Computed values

TiMo3Al2C2 (space group P3m1) (+2% uniaxial strain along [0001], other dimensions held) was studied in MACE-MPA-0 (machine-learned potential), where its total energy per atom referenced to zero strain equals 5.304 meV atom⁻¹ and its uniaxial normal stress (compression negative) equals 6.277 GPa. Within PBEsol, GeSi₂O₆ (space group C2) (+2% uniaxial strain along [001]) is found to have a total energy per atom referenced to zero strain of 1.371 meV atom⁻¹ and a uniaxial normal stress (compression negative) of 1.756 GPa. Within PET-MAD-S 1.6 (machine-learned potential), NbW₂CN₂ (space group Cm) (+1.5% biaxial strain in the (001) plane) is found to have a total energy per atom referenced to zero strain of 7.582 meV atom⁻¹ and an average in-plane stress (tensile positive) of 7.708 GPa. MgHf₂O₅ (space group Cmcm) (+0.75% uniaxial strain along [001]) was studied in PET-OMat-S (machine-learned potential), where its total energy per atom referenced to zero strain equals 0.492 meV atom⁻¹ and its uniaxial normal stress (compression negative) equals 1.548 GPa. CdZn₃S₂Se₂ (space group P3m1) (-1.2% uniaxial strain along [1-100]) was studied in SevenNet-0+D3(BJ) (machine-learned potential), where its total energy per atom referenced to zero strain equals 0.556 meV atom⁻¹ and its uniaxial normal stress (compression negative) equals -0.666 GPa. GeSi₃O₈ (space group P-4) (+1% biaxial strain in the (001) plane) was studied in rigid-ion Morse (force field) (remark: doubtful), where its total energy per atom referenced to zero strain equals 1.298 meV atom⁻¹ and its average in-plane stress (tensile positive) equals 1.157 GPa. In₄GaAs₃Sb₂ (space group Cm) (+0.8% biaxial strain in the (010) plane) was studied in PET-OMAD-S+D3(BJ) (machine-learned potential), where its total energy per atom referenced to zero strain equals 1.084 meV atom⁻¹ and its average in-plane stress (tensile positive) equals 0.759 GPa. beta-FeB (space group Pnma) (+2.4% biaxial strain in the (100) plane) was studied in MACE-MPA-0 (machine-learned potential), where its total energy per atom referenced to zero strain equals 13.09 meV atom⁻¹ and its average in-plane stress (tensile positive) equals 10.73 GPa.